Calculated properties

Calculations on the reaction Ru(CH3)Cp(CO)* → RuCp(CO)* + CH3* on Ru(0001) with harmonic transition-state theory on rev-vdW-DF2 (remark: this method missed its lab check on barriers) yield a log10 of the forward rate constant in s⁻¹ (200 °C) of 12.8, a log10 of the forward rate constant in s⁻¹ (300 °C) of 12.8, a log10 of the forward rate constant in s⁻¹ (400 °C) of 12.9 and a log10 of the backward rate constant in s⁻¹ (300 °C, per site at unit coverages) of 5.1.

Calculations on the bond-breaking step MoCl₅* → MoCl₄* + chlorine adatom on molybdenum (110) with a preadsorbed NH density of 10.7 nm⁻² (1.12 nm² surface supercell) with harmonic transition-state theory on optB88-vdW//rev-vdW-DF2 (remark: the same calculation in rev-vdW-DF2 missed its lab check on clean surfaces' barriers; the layer rearranges into a higher form than its reference, and a lower one may exist; an adsorbed state may be short-lived; the barrier may be too high, as the path starts above the reactants' lowest state; may be too fast, as any rise to the separated fragments isn't counted) yield a log10 of the forward rate constant in s⁻¹ (200 °C) of -2.0, a log10 of the forward rate constant in s⁻¹ (300 °C) of 0.5 and a log10 of the forward rate constant in s⁻¹ (400 °C) of 2.2.

Calculations on the reaction Rh(acac)(CO)2* → Rh(CO)2* + acac* on Rh(111) precovered with 10.2 H per nm² (1.57 nm² cell, acac: acetylacetonate) with harmonic transition-state theory on r2SCAN+rVV10//rev-vdW-DF2 (remark: the same calculation in rev-vdW-DF2 missed its lab check on clean surfaces' barriers; the barrier may be too high, as the path starts above the reactants' lowest state; the slab's lower magnetic state isn't used; may be too fast, as any rise to the separated fragments isn't counted) yield a log10 of the forward rate constant in s⁻¹ (200 °C) of -1.3, a log10 of the forward rate constant in s⁻¹ (300 °C) of 1.2, a log10 of the forward rate constant in s⁻¹ (400 °C) of 3.0 and a log10 of the reaction probability per collision from the gas (300 °C, if the layer doesn't block it) of 0.0.

With harmonic transition-state theory on optB88-vdW//rev-vdW-DF2, we obtain for the dissociation of adsorbed CCHCH₂CCCH₂CHC into adsorbed CCHCH₂CCCHCHC and H on Ir(211) (remark: the same calculation in rev-vdW-DF2 missed its lab check on barriers) a log10 of the forward rate constant in s⁻¹ (200 °C) of 9.0, a log10 of the forward rate constant in s⁻¹ (300 °C) of 9.8, a log10 of the forward rate constant in s⁻¹ (400 °C) of 10.4 and a log10 of the backward rate constant in s⁻¹ (300 °C, per site at unit coverages) of 3.3.